Calculated properties

[r²SCAN+rVV10] Y-substituted wurtzite Al0.75Sc0.25N (8.33% cation-site substitution), (0001) film, +3% biaxial strain, one Al32Sc12Y4N48 SQS (remark: not checked against measurements): longitudinal sound speed along c at open circuit = 8.31 km/s
[DFT-PBEsol] (Li, Ga)-codoped w-ZnO with Li on 4.17% and Ga on 4.17% of cation sites, 0 GPa, Zn44Li2Ga2O48 quasirandom supercell, single configuration (remark: not checked against measurements): longitudinal sound speed along c at open circuit = 6.29 km/s
[DFT-PBEsol] wurtzite GaN with Zn on 8.33% of the cation sites and Ti on 8.33% of the cation sites, (0001) film at +2% biaxial strain, one quasi-random Ga40Zn4Ti4N48 cell (remark: not checked against measurements): longitudinal sound speed along c at open circuit = 7.36 km/s
[DFT-PBEsol] (Li, Si)-codoped w-AlN with Li on 8.33% and Si on 16.7% of cation sites, 0 GPa, Al36Si8Li4N48 quasirandom supercell, single configuration: longitudinal sound speed along c at open circuit = 10.67 km/s
[r²SCAN+rVV10] Y-substituted wurtzite Al0.67Sc0.33N (16.7% cation-site substitution), (0001) film, +1% biaxial strain, one Al24Sc16Y8N48 SQS (remark: not checked against measurements): longitudinal sound speed along c at open circuit = 7.74 km/s
[DFT-r2SCAN] Nd-substituted wurtzite AlN (4.17% cation-site substitution), 0 GPa, Al46Nd2N48 quasirandom supercell, single configuration: longitudinal sound speed along c at open circuit = 10.41 km/s
[DFT-PBEsol] wurtzite ZnO with Li on 25% of the cation sites and Sc on 25% of the cation sites, stress-free, one quasi-random Zn24Li12Sc12O48 cell (remark: not checked against measurements): longitudinal sound speed along c at open circuit = 5.83 km/s
[DFT-r2SCAN] (Zn, Nb)-codoped w-GaN with Zn on 8.33% and Nb on 4.17% of cation sites, 0 GPa, Ga42Zn4Nb2N48 quasirandom supercell, single configuration (remark: not checked against measurements): longitudinal sound speed along c at open circuit = 7.81 km/s
[DFT (LDA)] (Mg, Ta)-codoped w-GaN with Mg on 25% and Ta on 12.5% of cation sites, 0 GPa, Ga30Mg12Ta6N48 quasirandom supercell, single configuration (remark: not checked against measurements): longitudinal sound speed along c at open circuit = 6.73 km/s
[r²SCAN+rVV10] wurtzite AlN alloyed with Sc at 25% of cation sites, where Sc-containing and Sc-free basal cation planes alternate, fully relaxed Al36Sc12N48 supercell: longitudinal sound speed along c at open circuit = 9.57 km/s
[DFT-PBEsol] wurtzite GaN with Sc on 58.3% of the cation sites, stress-free, one quasi-random Sc28Ga20N48 cell (remark: not checked against measurements): longitudinal sound speed along c at open circuit = 6.59 km/s
[DFT-HSE06] (Li, Si)-codoped w-AlN with Li on 4.17% and Si on 8.33% of cation sites, 0 GPa, Al42Si4Li2N48 quasirandom supercell, single configuration: longitudinal sound speed along c at open circuit = 11.08 km/s